First-principles data

| Crystal | Space group | Theory | Remark | Result |
|---|---|---|---|---|
| Ba₃Fe₂SnO₉ (barium iron tin oxide) | P-3m1 | r2SCAN+U | may be too low, without LO-TO splitting | highest phonon frequency 680 cm-1 |
| yavapaiite-type BaGe(PO4)2 | C2/m | r2SCAN meta-GGA | - | highest phonon frequency 1221 cm-1; highest longitudinal phonon frequency at gamma 1221 cm-1; mean phonon frequency 493 cm-1; Debye temperature of the mean phonon frequency 947 K; widest phonon gap 235 cm-1; zero point energy 91.8 meV/atom |
| CaIr2Ge2 | I4/mmm | r2SCAN meta-GGA | - | highest phonon frequency 279 cm-1; mean phonon frequency 169 cm-1; Debye temperature of the mean phonon frequency 324 K; widest phonon gap 45 cm-1; zero point energy 31.4 meV/atom; isochoric specific heat at 298 K 0.206 J/(g K) |
| Eu₄OBr₆ | P6₃mc | r2SCAN+rVV10 | - | highest phonon frequency 380 cm-1; highest longitudinal phonon frequency at gamma 380 cm-1; mean phonon frequency 117 cm-1; Debye temperature of the mean phonon frequency 225 K; widest phonon gap 188 cm-1; zero point energy 21.8 meV/atom |
| CsLiF₂ (cesium lithium fluoride) | C2/c | r2SCAN meta-GGA | - | highest phonon frequency 588 cm-1; highest longitudinal phonon frequency at gamma 588 cm-1; mean phonon frequency 236 cm-1; Debye temperature of the mean phonon frequency 454 K; widest phonon gap 65 cm-1; zero point energy 44.0 meV/atom |
| C₁₀H₁₀Cl₄MnN₂ | C2/c | r2SCAN+rVV10 | - | highest phonon frequency 3275 cm-1; highest longitudinal phonon frequency at gamma 3275 cm-1; mean phonon frequency 1032 cm-1; Debye temperature of the mean phonon frequency 1979 K; widest phonon gap 1504 cm-1; zero point energy 191.9 meV/atom |
| AgAuAl₂Te₄ (silver gold aluminum telluride) | I-4 | r2SCAN+rVV10 | - | highest phonon frequency 331 cm-1; highest longitudinal phonon frequency at gamma 329 cm-1; mean phonon frequency 142 cm-1; Debye temperature of the mean phonon frequency 273 K; widest phonon gap 136 cm-1; zero point energy 26.5 meV/atom |
| Ti2(PO4)3 | R-3c | r2SCAN meta-GGA | may be too low, without LO-TO splitting | highest phonon frequency 1122 cm-1 |
| Co5Al4Si | P4/mmm | r2SCAN meta-GGA | - | highest phonon frequency 422 cm-1; mean phonon frequency 279 cm-1; Debye temperature of the mean phonon frequency 534 K; widest phonon gap 0 cm-1; zero point energy 51.8 meV/atom; isochoric specific heat at 298 K 0.495 J/(g K) |
| TiAl3-type Pd₃In | - | r2SCAN meta-GGA | - | highest phonon frequency 203 cm-1; mean phonon frequency 129 cm-1; Debye temperature of the mean phonon frequency 247 K; widest phonon gap 0 cm-1; zero point energy 24.0 meV/atom; isochoric specific heat at 298 K 0.222 J/(g K) |
| MgCl₂·H₂O | Pnma | r2SCAN+rVV10 | - | highest phonon frequency 3668 cm-1; highest longitudinal phonon frequency at gamma 3668 cm-1; mean phonon frequency 704 cm-1; Debye temperature of the mean phonon frequency 1351 K; widest phonon gap 1929 cm-1; zero point energy 131.0 meV/atom |
| NaPb2IO6 | P21/c | r2SCAN meta-GGA | - | highest phonon frequency 706 cm-1; mean phonon frequency 302 cm-1; Debye temperature of the mean phonon frequency 579 K; widest phonon gap 97 cm-1; zero point energy 56.1 meV/atom; isochoric specific heat at 298 K 0.304 J/(g K) |